Se2 W1, sheet by rev-vdW-DF2 → workfunction 5.17 eV
InSbTe3, sheet, on the lattice of BiSbTe3 by DFT-LDA (remark: doubtful) → workfunction 5.41 eV
Re1 S1 Se1, sheet by DFT (r2SCAN) (remark: doubtful) → workfunction 4.23 eV
ordered Sn0.5Ge0.5STe0.5Se0.5, sheet, uniaxial ΔL/L0 = +3% along the in-plane direction orthogonal to a shortest lattice vector by PBE+rVV10L → workfunction 5.31 eV
C, sheet by DFT-LDA → workfunction 4.69 eV
Se4 Ta1 W1, sheet by WC → workfunction 5.35 eV
ordered NbS1.5Se0.5, sheet by DFT (r2SCAN) (remark: doubtful) → workfunction 6.01 eV
Hf1 Mo2 Se5 Te1, sheet by DFT (r2SCAN) → workfunction 5.07 eV
S2 Se2 Sn1 Ta1, sheet by rSCAN (remark: doubtful) → workfunction 5.35 eV
Se4 Sn1 Zr1, sheet by DFT (PBE) → workfunction 5.89 eV
ordered InSbSe0.5STe1.5, sheet, constrained to the Bi2Sb2SeS2Te3 lattice by DFT (PBE) → workfunction 5.34 eV
Mo2 S4 Se1 Ta1 Te1, sheet by DFT (PBEsol) (remark: doubtful) → workfunction 5.13 eV
Nb1 Se2, sheet, εxx = +2%, other strain components zero, x ∥ shortest lattice vector by SCAN → workfunction 5.69 eV
S2 Se2 Ta1 W1, sheet, ΔL/L0 = +1.6% along the in-plane direction orthogonal to a shortest lattice vector, other dimensions clamped by DFT (PBE) (remark: doubtful) → workfunction 5.55 eV
ordered Sn0.5Ge0.5Bi2Se4, sheet by DFT (PBE) (remark: doubtful) → workfunction 5.66 eV
Se3 Sn1 Te1 Zr1, sheet, constrained to the ZrTiSe3Te lattice by DFT (PBEsol) (remark: doubtful) → workfunction 4.92 eV
Pt3 S1 Se2 Te3, sheet by rev-vdW-DF2 (remark: doubtful) → workfunction 5.24 eV
Au1 Sb1, sheet by DFT (PBE) (remark: doubtful) → workfunction 4.08 eV
Mo1 S2, sheet by DFT-LDA → workfunction 5.92 eV
Re1 Te4 W1, sheet by DFT-LDA → workfunction 4.62 eV
Se4 Sn1 Ta1, sheet, -3% uniaxial strain along the shortest lattice vector by DFT (PBE) → workfunction 5.19 eV
Ag1 Ga1 S1 Se1, sheet by DFT (r2SCAN) (remark: doubtful) → workfunction 4.87 eV
Ni1 O1, sheet by hybrid DFT (HSE06) (remark: doubtful: this k-mesh is coarse for a metal) → workfunction 5.19 eV
Se1 Sn1 Te1, sheet, constrained to the WSeTe lattice by DFT (PBEsol) (remark: doubtful) → workfunction 5.46 eV